Calculated properties

[DFT (r2SCAN)] SrAgZn (P-62m): volume = 24.7 Å³ per atom
[PET-OMat-S (machine-learned potential)] CoRhV2 (P4/mmm): volume = 12.7 Å³ per atom